DFT results

| Crystal | Symmetry | System | Method | Remark | Result |
|---|---|---|---|---|---|
| alpha-quartz SiO₂ | - | (P_Si–N_O) defect complex, charge -1, spin 1/2, about C1 symmetry, nucleus: N with 1 P at 1.56 Å and 1 Si at 1.63 Å, part of the defect, 1.56 Å from the atom with the most spin | HSE06 | this charge is never the stable one | a_iso(¹⁴N) 11.1 MHz; nitrogen-14 anisotropic hyperfine parameter (A∥ − a)/2 2.64 MHz; ¹⁴N NQCC 2.27 MHz; η 0.24; ∫(ρ↑ − ρ↓) dV over the atom's Voronoi cell 0.047 electrons; net s-electron spin within the atom's projector augmented-wave sphere 0.004 electrons |
| rutile TiO2 | P42/mnm | Fe on Ti's site, charge +1, spin 3/2, about C2v symmetry, nucleus: Ti with 6 O at 1.92 to 2.02 Å, 2.94 Å from the atom with the most spin, mean of 2 alike | HSE06 | not checked against measurements; this charge is never the stable one; the ground state is unsure | nuclear quadrupole coupling constant C_Q of ⁴⁷Ti -20.8 MHz; η 0.67 |
| splitting of a free As(O)H₂ molecule into neutral As(O)H and H fragments | - | - | PBE0-D3(BJ)//ωB97X-D3(BJ) | not checked against measurements | ΔE_diss(0 K) 1.78 eV |
| adsorbate-free Cu(111) surface | - | ordered monolayer of the amine C6H7N (R-NH2 → RNH2*, R = phenyl), 1-molecule cell, 3.64 molecules/nm² | optB88-vdW on rev-vdW-DF2 geometries | not checked against measurements; noisy by about 0.05 eV | bare-substrate work function 5.08 eV |